First-principles data

Al4N3F3 (C2, No. 5), -2% biaxial strain in the (001) plane
functional: PBE
harmonic average of the effective mass of holes over crystal directions: 1.790 m_0
average in-plane stress (tensile positive): -7.157 GPa

YSc2InN4 (P2/m, No. 10), +1% uniaxial strain along [001], other dimensions held
functional: r²SCAN
harmonic average of the effective mass of holes over crystal directions: 0.448 m_0
strain energy: 1.353 meV atom⁻¹
uniaxial stress (tension positive): 3.642 GPa

Zr2N2O (P1, No. 1), -4.5% uniaxial strain along [001], other dimensions held
functional: PBE
remark: doubtful
harmonic average of the effective mass of holes over crystal directions: 0.946 m_0

HfSnO4 (P4/nbm, No. 125)
functional: PBEsol
remark: doubtful
harmonic average of the effective mass of holes over crystal directions: 1.714 m_0

SnMgGe2N4 (Cm)
functional: PBEsol
harmonic average of the effective mass of holes over crystal directions: 0.802 m_0

2H-InCuO2, at 3 GPa
functional: LAK
remark: doubtful
harmonic average of the effective mass of holes over crystal directions: 2.992 m_0

Li6NCl3 (I4/m)
functional: PBE
remark: doubtful
harmonic average of the effective mass of holes over crystal directions: 3.259 m_0

Pb3Hg3Sb2WO14 (P321)
functional: r²SCAN
harmonic average of the effective mass of holes over crystal directions: 1.552 m_0

Al5P4As (Imm2)
functional: PBE+D3(BJ)
harmonic average of the effective mass of holes over crystal directions: 0.441 m_0

PbZnGeSe4 (I-4)
functional: rev-vdW-DF2
harmonic average of the effective mass of holes over crystal directions: 0.845 m_0

GeSi5 (Imm2, No. 44)
functional: PBEsol
harmonic average of the effective mass of holes over crystal directions: 0.197 m_0

B-niobia (C2/c, No. 15), +1.6% uniaxial strain along [010], other dimensions held
functional: PBEsol
remark: doubtful
harmonic average of the effective mass of holes over crystal directions: 2.713 m_0

LaScSi2O7 (C2, No. 5), at 4 GPa
functional: PBE
remark: doubtful
harmonic average of the effective mass of holes over crystal directions: 1.930 m_0

cubic lanthanum aluminum oxide (Pm-3m, No. 221), +1.5% uniaxial strain along [110]
functional: r2SCAN+D3(BJ)
harmonic average of the effective mass of holes over crystal directions: 0.916 m_0
strain energy: 2.741 meV atom⁻¹
uniaxial stress (tension positive): 5.386 GPa

CsAg3O2 (P-3m1, No. 164)
functional: PBEsol
harmonic average of the effective mass of holes over crystal directions: 0.747 m_0

ordered Cd0.2Zn0.8S (R3m, No. 160), -1.2% biaxial strain in the (10-10) plane
functional: PBE
harmonic average of the effective mass of holes over crystal directions: 0.568 m_0
strain energy: 2.108 meV atom⁻¹
average in-plane stress (tensile positive): -1.309 GPa

GaAlAs2 (P3m1), at 1 GPa
functional: PBE
harmonic average of the effective mass of holes over crystal directions: 0.156 m_0

Cs2PbSe3 (C2/m, No. 12), at 1.5 GPa
functional: GLLB-SC
harmonic average of the effective mass of holes over crystal directions: 0.757 m_0

CsRbSnCl6 (F-43m)
functional: r²SCAN
remark: doubtful
harmonic average of the effective mass of holes over crystal directions: 2.023 m_0

AuCuO4Br2, sheet
functional: LDA+U
harmonic average of the effective mass of holes over crystal directions: 0.846 m_0

ordered W0.75Mo0.25Se2 (P-6m2, No. 187), +1% biaxial strain in the (0001) plane, other dimensions held
functional: PBEsol
harmonic average of the effective mass of holes over crystal directions: 0.825 m_0

ordered AlSb0.5As0.5 (P-4m2, No. 115)
functional: PBEsol
harmonic average of the effective mass of holes over crystal directions: 0.182 m_0

15R-carborundum (R3m, No. 160), +0.5% biaxial strain in the (0001) plane
functional: BLYP+D3(BJ)
harmonic average of the effective mass of holes over crystal directions: 0.639 m_0
experiment: unstrained SiC (6H, P63mc): hole mass = 1 m_e (single overall value)

PbSrTiZrO6 (F-43m, No. 216)
functional: r²SCAN
remark: doubtful
harmonic average of the effective mass of holes over crystal directions: 1.457 m_0